Simulation summary

the reaction SiCl3N(C(CH3)(NCH3))(CH3)* → Me-amd* + SiCl3* on Si-terminated CoSi2(111), Me-amd: N,N'-dimethylacetamidinate by r2SCAN+rVV10//rev-vdW-DF2 (remark: the same calculation in rev-vdW-DF2 missed its lab check; only an estimate, as no saddle converged) => E_TS relative to the gas-phase reactant 0.13 eV
N-decorated O vacancy near the interface of amorphous SiO2 on amorphous InGaZnO4 (interface model 2), 1.8 Å into the amorphous SiO2 from interface 2 by TASK (remark: one site in one model; the same calculation in HSE06 missed its lab check) => (+2/+1) charge transition level above the a-InGaZnO4 VBM 0.29 eV, (+1/0) charge transition level above the a-InGaZnO4 VBM 0.62 eV, (0/-1) charge transition level above the a-InGaZnO4 VBM 0.92 eV
body-centered cubic Mg, r2SCAN structure by DFT-PBEsol (remark: the lattice has imaginary phonons at 295 K in one or more functionals) => resistivity–mean free path product, constant-λ approximation 8.38 ×10⁻¹⁶ Ω m²
peroxide center from intrinsic hole trapping (q = +2) in amorphous indium-gallium-zinc oxide with a metal atom ratio of 3:1:2, on atoms within a few Å of an O site at the top of the valence band, originally bonded to Zn at 1.86 Å, Zn at 1.92 Å, Zn at 1.96 Å by DFT-r2SCAN (remark: a learned potential made the glass; not checked against measurements, and a related check on crystals missed; a single hole may be bound too weakly; one site in one model; the holes would rather be in the valence band) => effective correlation energy U 0.10 eV
the reaction Al(CH3CH(CH2)CH3)Cl2* → AlCl2* + CH3CH(CH2)CH3* on Al-terminated RuAl(100) by r2SCAN+rVV10//rev-vdW-DF2 (remark: the same calculation in rev-vdW-DF2 missed its lab check) => transition-state energy relative to the adsorbed reactant 1.25 eV, E_TS relative to the gas-phase reactant -1.21 eV
zinc-blende GaP [F-43m], interstitial Ga, charge +2, spin 1/2, about Td symmetry, nucleus: P with 4 Ga at 2.35 to 2.36 Å, 9.74 Å from the atom with the most spin, mean of 12 alike by PBEsol on HSE06 geometries (remark: the isotropic part lacks core polarization; in a test radical the isotropic part was over 25% off the all-electron value) => isotropic ³¹P hyperfine coupling constant 6.17 MHz, dipolar ³¹P hyperfine coupling T (A∥ = A_iso + 2T) 0.97 MHz
amorphous In-Ga oxide (In:Ga = 1:2), Ga atom (bonded to 4 O at 1.82 to 1.87 Å) (the higher in coupling of 2 such), defect-free, quenched sample 2 by r2SCAN with semicore states (remark: such values missed their lab check; a learned potential made the glass) => quadrupole interaction constant C_Q of the ⁷¹Ga nucleus 14.1 MHz
one HF molecule on free-standing monolayer h-BN with a triangular nine-atom hole (six B and three N) whose 9 rim atoms each carry one H, in its physisorption well on the way out by HSE06-D3(BJ) on r2SCAN+rVV10 geometries => calculated Γ-point band gap (96-atom sheet supercell) 5.30 eV
inverse spinel Zn2SnO4 [P4_122], interstitial magnesium atom (Mg(i)), with the pure elements as reservoirs by rev-vdW-DF2 with HSE06 band edges (remark: a lower state may be missing; the guest may have taken a host atom's site; not checked against measurements) => midgap formation energy -3.14 eV, thermodynamically stable charge state at E_F = E_VBM + E_g/2 2 e
interstitial H near the interface of SiO2 on Si(110), 3.4 Å into the Si from interface 2, bonded to 2 Si at charge +1, bonded to 1 Si at charge -1 by HISS (remark: one site in one model; shallow levels aren't counted; its depth differs with its charge) => equilibrium charge state at E_F = E_VBM of Si 1 e, stable charge state with the Fermi level at the conduction band minimum of Si -1 e
aqueous Si-H bond oxidation with AcOOH as the oxidant in the SiH(GeH3)2-H cluster used to model SiGe, 3 further explicit waters, etchant at 1 mol/L, one-step oxidation by ωB97M-V/SMD//B3LYP-D4 (remark: this method missed its lab check; B3LYP-D4 and ωB97M-V disagree, so the saddle may be misplaced; probably too high, as this functional overestimates saddles with a long O-O bond) => contribution of the gas-phase electronic energy to Δ‡G at T = 25 °C 112.1 kJ mol⁻¹, continuum solvation contribution to the Gibbs energy of activation at 25 °C -13.8 kJ mol⁻¹, zero-point energy contribution to the Gibbs free energy of activation at 25 °C -4.2 kJ mol⁻¹, thermal contribution to the activation enthalpy (excluding zero-point energy) at 25 °C 2.1 kJ mol⁻¹, -TΔS term in the Gibbs free energy barrier at 25 °C 48.2 kJ mol⁻¹
pristine (100) surface of TiN, reaction Hf(NMe2)4 → C8H23HfN4* + H* (by C-H scission, on the surface's metal atoms; Hf(NMe2)4 = tetrakis(dimethylamido)hafnium) at a full inhibitor layer of butanal (bound by butanal → C4H7O* + ½ H2; 5.6 per nm²), less one molecule per cell,, 1.78 nm² cell by rev-vdW-DF2//r2SCAN+rVV10 (remark: not checked against measurements; a higher saddle may lie on the way; an unconfirmed saddle) => apparent barrier (transition state vs. separated reactants) 1.99 eV, activation energy E_a referenced to the adsorbed state 2.65 eV, inhibitor-induced shift in transition-state energy (inhibited minus uninhibited surface, each at its best site) 3.49 eV
AlMe2Cl adsorbed on a free monolayer of MoS2, coverage 0.72 per nm², intact by rev-vdW-DF2//r2SCAN+rVV10 (remark: not checked against measurements; counts from the monomer, though the vapour can be largely dimers) => energy of adsorption, negative when adsorption is favorable -0.54 eV
amorphous TiO2 surface with an OH density of 4.1 nm⁻², tricarbonyl(2,3-dimethylbutadiene)ruthenium adsorbed, 1.46 nm² cell by transition-state theory on optB88-vdW//r2SCAN+rVV10 (remark: not checked against measurements; one patch of a glass that a learned potential made) => Arrhenius desorption activation energy of the intact molecule at 250 °C 1.06 eV, log10 of the molecular desorption rate constant in s⁻¹ at 150 °C 5.6, log10 of the molecular desorption rate constant in s⁻¹ at 250 °C 8.0, log10 of the molecular desorption rate constant in s⁻¹ at 350 °C 9.6, log10 of the molecular desorption rate constant in s⁻¹ at 450 °C 10.8
monoclinic HfO2 [P2_1/c], lutetium replacing hafnium (LuHf), net spin 2 μB at charge +1 and 1 μB at charge 0 by DD-r2SCAN (remark: the same atoms are lower as another defect; from an extrapolated curve; such values missed their lab check) => Franck–Condon energy E_FC in final charge state +1, from the ground-state geometry of initial charge state 0 1.04 eV, Huang–Rhys S of the final charge state +1 after a vertical transition at the geometry of charge state 0 32
Br-covered Si(100) at 13.5 Br atoms/nm², starting from the clean p(2×2) buckled-dimer surface, reaction 1/2 Br2(g) → Br(surface), 1.18 nm² cell by RPBE//r2SCAN+rVV10 (remark: r2SCAN+rVV10 missed its lab check on metals; a rebuilt layer, which a real surface needn't reach) => mean energy change of the reaction on going from zero to this coverage -1.21 eV, average reaction energy from 10.2 per nm² to this coverage -0.76 eV